Compound & Symmetry & Case & Theory & Remark & Result \\
\hline
amorphous indium gallium zinc oxide (In:Ga:Zn = 3:1:1 in atomic ratio) with interstitial hydrogen & - & sample mean & HISS & a learned potential made the glass; the activation energy is too high, to judge by measurements & long-range E$_{m}$ from the lowest-energy site in the +1 charge state 1.45 eV \\
gas-phase dissociation MoCpCl(CO)2 → MoCp(CO)2 + Cl & - & - & r2SCAN-D4//ωB97X-D3(BJ) & not checked against measurements; a ground state's spin is unsure & D_0 3.99 eV \\
hydrogenated amorphous SiC with 42 atomic percent hydrogen (simulated as Si$_{40}$C$_{44}$H$_{60}$) & - & reaction Si-H + HF → Si-F + H2 of one molecule with one Si-H bond, for one typical Si–H bond of length 1.48 Å, with Si bound to 1 H and 3 C and the departing H bound to 1 Si & transition-state theory on r2SCAN+rVV10 & not checked against measurements; the glass is a bond-switching model; may be several orders of magnitude too high; no tunnelling or back reaction & base-10 logarithm of the unimolecular rate constant in s⁻¹ for reaction of the pre-reactive complex at 25 °C -17.5; log₁₀ of the pseudo-first-order rate constant per bond in s⁻¹, in equilibrium with gas at 1 bar and 25 °C -18.4 \\
*CH₃CH₂C(O)CCHC → *CH₃CHC(O)CCHC + *H over Mo(110) & - & - & harmonic transition-state theory on RPBE//rev-vdW-DF2 & - & log10 k$_{fwd}$ (s⁻¹) at 200 °C 5.2; log10 k$_{fwd}$ (s⁻¹) at 300 °C 6.5; log10 k$_{fwd}$ (s⁻¹) at 400 °C 7.4; 300 °C reverse rate constant per site at unit coverages, log10(k/s⁻¹) 5.8 \\
bare amorphous HfO2 & - & recoil ejection of O from the surface, single trajectory, topmost O bonded to 2 Hf atoms of the slab and given 10.46 eV of kinetic energy along the outward normal, 1.19 nm² supercell, T = 0 K & r2SCAN molecular dynamics & a learned potential made the glass & magnetization integrated over the atomic spheres of the O at 4.93 fs 0.00 μB; magnetization integrated over the atomic spheres of the O at 10.66 fs 0.00 μB; magnetization integrated over the atomic spheres of the O at 16.67 fs 0.62 μB; magnetization integrated over the atomic spheres of the O at 25.9 fs 1.07 μB; magnetization integrated over the atomic spheres of the O at 36.91 fs 1.17 μB; magnetization integrated over the atomic spheres of the O at 49.61 fs 1.26 μB \\
*CH$_{3}$NH → *CH$_{3}$N + *H on the Co/Si-terminated CoSi(100) facet & - & - & optB88-vdW//rev-vdW-DF2 & not checked against measurements & ΔE of reaction with adsorbates at infinite separation 0.46 eV \\
AlCl₃ adsorbed on Br-terminated Si(100)-(2×1) with one Br per dimer atom & - & coverage 0.85 per nm², intact & RPA@PBEsol//r2SCAN+rVV10 & not checked against measurements; counts from the monomer, though the vapour can be largely dimers & E$_{ad}$ (negative values indicate attraction to the surface) -0.38 eV \\
rupture of the Si–O bond of SiH$_{2}$(SiH$_{3}$)-OH, a molecular model of silicon, by HF in aqueous medium & - & plus 3 explicit H2O, etchant conc. 1 M, proceeding associatively & DLPNO-CCSD(T)/CBS//B3LYP-D4 plus ωB97M-V/SMD solvation & this method missed its lab check; in ωB97M-V/SMD it lies below a neighboring minimum, so is no barrier from that side & relative Gibbs free energy of TS1 (Si-F bond forming and 2 H transfers, 25 °C, separated reactants set to zero) 71.2 kJ mol⁻¹; relative Gibbs energy of TS2 (2 H transfers, 25 °C, separated reactants = 0) 69.2 kJ mol⁻¹ \\
gas-phase reaction Pb(NEtMe)2 → Pb(NHMe)(NEtMe) + C2H4 & - & - & transition-state theory on PBE0-D3(BJ) & not checked against measurements & log10 of the high-pressure-limit unimolecular rate constant k∞ in s⁻¹ at 200 °C -13.3; log10 of the high-pressure-limit unimolecular rate constant k∞ in s⁻¹ at 300 °C -8.6; log10 of the high-pressure-limit unimolecular rate constant k∞ in s⁻¹ at 400 °C -5.3 \\
amorphous In-Ga-Zn oxide (In:Ga:Zn = 1:3:6) & - & O atom (bonded to 1 Ga and 2 Zn; 3.27 Å from the defect) at an O vacancy (charge 0; the missing O was bonded to 1 Ga and 2 Zn; nearest metals Ga at 1.5 Å, Zn at 1.6 Å, Zn at 2.6 Å, Ga at 2.9 Å and Zn at 3.7 Å) & r²SCAN & such values missed their lab check; a learned potential made the glass; includes a lasting rearrangement of the glass & nuclear quadrupole coupling constant C_Q of ¹⁷O 3.78 MHz; quadrupolar asymmetry parameter η$_{Q}$ 0.55 \\
the gas-phase protolysis ScBr3 + HCl → ScBr2Cl + HBr & - & - & r2SCAN-D4//ωB97X-D3(BJ) & the same calculation in ωB97M-V missed its lab check on transition metals' reaction enthalpies & enthalpy change of the reaction at 298 K 0.3 kJ mol⁻¹ \\
OH⁺ + Ir(OH)$_{2}$ + 2e⁻ fragmentation channel of gas-phase Ir(OH)$_{3}$ under electron impact & - & - & CCSD(T)//ωB97X-D3(BJ) & not checked against measurements; a ground state's spin is unsure & 0 K thermochemical threshold energy 16.17 eV \\
non-crystalline Ga$_{2}$O$_{3}$ & - & Ga atom (neighbours O at 1.94, 1.95, 1.95 and 2.05 Å; H at 1.62 Å; nearest metal Ga at 2.93 Å; 1.62 Å from the defect) at an O vacancy holding one H (charge -1; as H on metal; the missing O was bonded to 3 Ga; nearest metals Ga at 1.6 Å, Ga at 1.9 Å, Ga at 2.4 Å, Ga at 3.2 Å and Ga at 3.5 Å) & r²SCAN & not checked against measurements; a learned potential made the glass; metals trap two of the electrons, and in HSE06 such forms are almost never as stable as charge +1; without the cell's charged background, about 0.2 eV higher per unit of positive charge; with the core hole its sign may differ & ΔE$_{B}$(Ga 1s, initial state) with respect to the pristine-film Ga average 0.37 eV; ΔE$_{B}$(Ga 1s, initial state) with respect to the same site in the defect-free cell 0.38 eV \\
gas-phase dissociative electron attachment e⁻ + As(NMe2) → As + NMe2⁻ & - & - & ωB97M-V//ωB97X-D3(BJ) & not checked against measurements; a ground state's spin is unsure & 0 K thermochemical threshold energy 1.73 eV \\
Ti(CH$_{3}$)Cl$_{3}$* → TiCl$_{3}$* + CH$_{3}$* on the Si-terminated C49-TiSi$_{2}$(021) surface (a < c < b) & - & - & harmonic transition-state theory on rev-vdW-DF2 & this method missed its lab check on barriers; DFT didn't follow the whole path & log10 k$_{fwd}$ (s⁻¹) at 200 °C 7.3; log10 k$_{fwd}$ (s⁻¹) at 300 °C 8.1; log10 k$_{fwd}$ (s⁻¹) at 400 °C 8.6; log10 of the probability of reaction per surface impingement from the gas at 300 °C -4.6 \\
gas-phase electron-impact dissociative ionization e + AsHF → AsF⁺ + H + 2e & - & - & B2GP-PLYP-D3(BJ)//ωB97X-D3(BJ) & not checked against measurements & 0 K thermochemical threshold energy 11.99 eV \\
3C-SiC (F-43m) containing 1.8×10²¹ cm⁻³ of substitutional As_Si (3.7% of the Si sublattice) & - & periodic neutral impurities, r2SCAN lattice of the undoped host & r²SCAN & the same calculation in HSE06 missed its lab check & relative shift in the optical (conductivity) effective mass caused by the spin–orbit interaction (undoped host, rigid-band model, matched electron concentration) 0.0 % \\
atomic F adsorbed on Al-terminated RuAl(100) precovered with 11.2 F per nm² & - & 1.07 nm² cell & rev-vdW-DF2 & the surface itself rearranges; the layer rearranges into a higher form than its reference, and a lower one may exist & minimum adsorbate–surface F–Al distance 1.86 Å \\
amorphous In-Zn-O with In:Zn = 1:2 & - & O atom (bonded to 1 In and 3 Zn; 3.37 Å from the defect) at an O vacancy (charge 0; the missing O was bonded to 2 In and 2 Zn; nearest metals In at 2.0 Å, Zn at 2.0 Å, Zn at 2.1 Å, In at 2.4 Å and Zn at 3.4 Å) & HSE06 on r2SCAN geometries & such values missed their lab check; a learned potential made the glass; it may ionize in a larger cell & nuclear quadrupole coupling constant C_Q of ¹⁷O 1.45 MHz \\
bare Ru(0001) substrate & - & ordered monolayer of the carboxylic acid C7H6O2 (R-COOH → RCOO* + ½ H2, R = phenyl), 4.54 molecules/nm², 2 per cell & BEEF-vdW on rev-vdW-DF2 geometries & this kind of calculation missed its lab check; such changes were mostly too negative & ΔΦ -1.66 eV \\
interstitial O in amorphous In2O3 & - & at a site where it rests at charge 0 as a peroxide ion, with O bonded to In at 2.17 Å, In at 2.46 Å, In at 2.46 Å, and O bonded to In at 2.12 Å, In at 2.22 Å & HSE06 (relaxed in HSE06) & a learned potential made the glass; not checked against measurements, and a related check on crystals missed; the RPA puts such levels lower in energy; one site in one model; includes a lasting rearrangement of the glass & transition level (0/-2) below E$_{c}$ 0.38 eV \\
gas-phase dissociation RuCp(CO) → Ru(CO) + Cp & - & - & B2GP-PLYP-D3(BJ)//ωB97X-D3(BJ) & not checked against measurements & D_0 3.74 eV \\
wurtzite AlN & P63mc & P on Al's site, charge +2, no free-carrier scattering, 1e20 defects/cm³, averaged over directions & PBEsol (partly with r2SCAN force constants) + T-matrix and Boltzmann transport & the same calculation in r2SCAN missed its lab check on dopants that give free carriers; the defect's scattering is probably a little low & drop in κ$_{lat}$ at room temperature 25 %; 1/κ$_{defective}$ − 1/κ$_{pristine}$ at room temperature 1.1 m K/kW \\
SiO adsorbed on the Al/Ir-terminated IrAl(110) surface & - & - & optB88-vdW//rev-vdW-DF2 & the same calculation in rev-vdW-DF2 missed its lab check on binding energies; a pose that displaces a surface atom is lower & ΔG$_{ads}$ (harmonic approximation, 200 °C, 10 Pa) -1.48 eV; ΔG$_{ads}$ (harmonic approximation, 300 °C, 10 Pa) -1.24 eV; ΔG$_{ads}$ (harmonic approximation, 400 °C, 10 Pa) -1.01 eV \\
amorphous indium gallium zinc oxide (In:Ga:Zn = 4:2:3 in atomic ratio) with interstitial hydrogen & - & electron chemical potential at the CBM, ½H$_{2}$ as the reservoir & HSE06 (relaxed in HSE06) & a learned potential made the glass; not checked against measurements; some of its traps are shallow in r2SCAN, and may ionise in a larger cell & σ of the defect formation energy E^f over all sampled sites for q = -1 0.43 eV \\
oxidation of the Ge–Te bond in the GeTe cluster model GeH$_{2}$(OH)-TeGeH$_{3}$ by H$_{2}$O$_{2}$ in aqueous solution & - & stepwise oxidation mechanism, 3 additional explicit waters, etchant concentration 1 mol/L & ωB97M-V/SMD//B3LYP-D4 & this method missed its lab check; the change with temperature is unreliable; B3LYP-D4 and ωB97M-V disagree, so the saddle may be misplaced; probably too high, as this functional overestimates saddles with a long O-O bond & Gibbs free energy barrier at 80 °C (largest rise from the reactants or any preceding minimum) 131.9 kJ mol⁻¹; log10 of the per-bond transition state theory rate in s⁻¹ at 80 °C in 1 M etchant -6.6 \\
a free-standing (001) film of 4 cation layers cut from polar orthorhombic (Pca21) Hf0.5Zr0.5O2 & - & polar axis c, Hf and Zr in alternate planes, 1×2 cell, with 1 × (O²⁻ added on the positive face and O²⁻ taken off on the negative face) per 53 Å² cell & r2SCAN on r2SCAN+rVV10 geometries & not checked against measurements; it may have no barrier to the lower form; rough, as the bare film leaves this phase; only metastable & surface charge-pair formation energy E$_{f}$ with respect to the clean film (per pair, negative when favoured) 3.153 eV \\
the gas-phase reaction NbEt5 + NH3 → NbEt4(NH2) + C2H6 & - & - & ωB97M(2)//PBE0-D3(BJ) & not checked against measurements & reaction enthalpy ΔH$_{r}$ at T = 298 K -102.1 kJ mol⁻¹ \\
diffusion of the pair of substitutional Cu and a vacancy on Ti sites in bulk rock-salt TiN & - & - & RPBE & not checked against measurements & migration energy (E$_{m}$) 2.62 eV \\
wurtzite-type BeO with zinc substituted on 16.7% of the cation sites & - & fully relaxed Be$_{40}$Zn$_{8}$O$_{48}$ supercell, one special quasi-random structure & r2SCAN+rVV10 & - & mean net Bader charge of Be 1.76 e; mean net Bader charge of Zn 1.29 e; mean net Bader charge of O -1.68 e \\
Nb3Be2 & P4/mbm & - & RPBE & not checked against measurements & Sharvin conductance per unit area through the (001) plane 0.883 ×10¹⁵ S/m²; Sharvin conductance per unit area through the (100) plane 0.734 ×10¹⁵ S/m²; Sharvin conductance per unit area through the (110) plane 0.683 ×10¹⁵ S/m²; Sharvin conductance per unit area through the (101) plane 0.867 ×10¹⁵ S/m²; Sharvin conductance per unit area through the (111) plane 0.845 ×10¹⁵ S/m²; direction-averaged specific Sharvin conductance 0.786 ×10¹⁵ S/m² \\
amorphous In-Zn-O with In:Zn = 5:1 & - & O atom (bonded to 3 In; 2.65 Å from the defect) at interstitial H (charge +1; as a hydroxyl; nearest metals In at 2.6 Å, In at 2.7 Å, In at 2.9 Å, In at 3.0 Å and In at 3.2 Å) & r²SCAN & such values missed their lab check; a learned potential made the glass & nuclear quadrupole coupling constant C_Q of ¹⁷O 5.11 MHz; quadrupolar asymmetry parameter η$_{Q}$ 0.37 \\